With r²SCAN+rVV10, we obtain for CaCd2Sb2 (P-3m1, #164) a calculated VBM–CBM gap of 0.55 eV.

With PBE, we obtain for Ca2PtSi (Amm2, #38) a calculated VBM–CBM gap of 0.00 eV.

Calculations on KPbAs (P6_3/mmc, #194) with HSE06 yield a calculated VBM–CBM gap of 0.46 eV.

With GW (G₀W₀@r²SCAN), we obtain for Na6O(SO4)2 (Fm-3m, #225) (start: r²SCAN) a calculated VBM–CBM gap of 6.37 eV.